## AlRaH5 (space group Pna2_1)
r2SCAN results
splitting of the top two valence bands: 0.00 eV

## SrCa2ZnO4 (space group Cmcm)
r2SCAN results
splitting of the top two valence bands: 0.00 eV